We ran DFT (r2SCAN) on RbNb(PO4)2 (space group No. 15) and found that its net spin moment is 0.0 μB/atom.